compound & symmetry & system & theory & remark & ⁶⁹Ga principal hyperfine coupling constant (smallest in magnitude) [MHz] & intermediate-magnitude principal value of the ⁶⁹Ga hyperfine tensor [MHz] & ⁶⁹Ga A-tensor eigenvalue of largest magnitude [MHz] \\
\hline
hexagonal GaN & - & Mn–Be defect pair ($\mathrm{Mn_{Ga}}$–$\mathrm{Be_{i}}$), charge +1, spin 5/2, about Cs symmetry, nucleus: Ga with 4 N at 1.88 to 2.03 Å and 1 Be at 2.27 Å, 3.6 Å from the atom with the most spin, mean of 2 alike & HSE06 hybrid DFT & the isotropic part lacks core polarization & 7.95 & 8.36 & 9.91 \\
β-Ga$_2$O$_3$ & - & Ga-site Li ($\mathrm{Li_{Ga}}$), charge -1, spin 1/2, on the Ga site with 4 O at a mean 1.84 Å, about Cs symmetry, nucleus: Ga with 6 O at 1.84 to 2.13 Å, 4.3 Å from the atom with the most spin, mean of 2 alike & HSE06 hybrid DFT & the isotropic part lacks core polarization & -2.81 & -3.33 & -3.60 \\
zinc-blende GaAs & F-43m & Mg on Ga's site next to a vacancy of As, charge +1, spin 1/2, about C3v symmetry, nucleus: Ga with 4 As at 2.47 to 2.49 Å, 3.82 Å from the atom with the most spin, mean of 3 alike & HSE06 hybrid DFT & this charge is never the stable one; not fully relaxed; the isotropic part lacks core polarization & 12.9 & 13.3 & 17.4 \\